First-principles data

ordered In<sub>0.5</sub>Ga<sub>0.25</sub>Al<sub>0.25</sub>N in P3m1, trigonal by DFT-PBEsol => Debye temperature derived from elastic moduli 486.1 K
ScCo<sub>2</sub>Ga<sub>4</sub> in R-3m, rhombohedral, cell parameters taken from ScIr<sub>2</sub>Ga<sub>4</sub> by MACE-MPA-0 (machine-learned potential) => single-crystal elastic constant C44 32.72 GPa, ν<sub>H</sub> 0.269, aggregate compressional wave velocity V<sub>P</sub> 4.107 km s⁻¹, speed of sound (shear waves, polycrystal) 2.309 km s⁻¹, Debye temperature derived from elastic moduli 300.5 K